Computed values

crystal & space group & system & theory & remark & result \\
\hline
4H-silicon carbide & P63mc, hexagonal & substitutional manganese on the silicon site (Mn_Si), 4H polytype, charge +1, spin 1, on the hexagonal site of Si, about C3v symmetry, nucleus: Si with 4 C at 1.88 to 1.90 Å, 3.1 Å from the atom with the most spin, mean of 9 alike & PBEsol on HSE06 geometries & may be spin-contaminated & local spin population from Voronoi analysis 0.012 electrons \\
α-gallium(III) nitride & - & substitutional cobalt on the gallium site (Co_Ga), charge 0, spin 2, about Cs symmetry, nucleus: Co with 4 N at 1.94 to 1.96 Å, part of the defect and with the most spin & PBEsol on HSE06 geometries & not a gapped ground state in this method & local spin population from Voronoi analysis 2.737 electrons \\
α-quartz silicon dioxide & P3221, trigonal & substitutional carbon on the silicon site (C_Si), charge -1, spin 1/2, about C1 symmetry, nucleus: C with 3 O at 1.33 to 1.36 Å, part of the defect and with the most spin & r2SCAN on HSE06 geometries & this charge is never the stable one & local spin population from Voronoi analysis 0.671 electrons \\
diamond cubic silicon & Fd-3m, cubic & tantalum interstitial defect (Ta_i), charge +1, spin 1, about C3v symmetry, nucleus: Si with 4 Si at 2.34 to 2.35 Å, 4.54 Å from the atom with the most spin, mean of 6 alike & PBEsol on HSE06 geometries & the ground state is unsure; sensitive to the k-mesh & local spin population from Voronoi analysis 0.007 electrons \\
beta-silicon nitride & P63/m, hexagonal & iron interstitial defect (Fe_i), charge +2, spin 2, about Ci symmetry, nucleus: Si with 4 N at 1.72 to 1.78 Å, 3.47 Å from the atom with the most spin, mean of 2 alike, the 2nd highest in isotropic coupling's size of 3 such & PBEsol on HSE06 geometries & - & local spin population from Voronoi analysis 0.003 electrons \\
monoclinic hafnia & - & substitutional chromium on the hafnium site (Cr_Hf), charge -1, spin 3/2, about C1 symmetry, nucleus: Hf with 7 O at 2.04 to 2.24 Å, 3.09 Å from the atom with the most spin & PBEsol on HSE06 geometries & - & local spin population from Voronoi analysis 0.004 electrons \\
cubic indium(III) oxide & - & vacancy–fluorine complex (V_In–F_O), charge -1, spin 1/2, on the In site with 6 O at a mean 2.19 Å, about C1 symmetry, nucleus: In with 6 O at 2.05 to 2.28 Å, 2.28 Å from the atom with the most spin & HSE06 & this charge is never the stable one & local spin population from Voronoi analysis -0.005 electrons; N_s↑ − N_s↓ in the atom's PAW sphere -0.002 electrons; PAW-sphere p spin population of the atom -0.005 electrons \\
α-aluminum oxide & R-3c, rhombohedral & substitutional copper on the aluminum site (Cu_Al), charge 0, spin 1, about C3 symmetry, nucleus: Cu with 6 O at 1.93 to 2.00 Å, part of the defect and with the most spin & DD-PBE0 on HSE06 geometries & - & local spin population from Voronoi analysis 1.127 electrons \\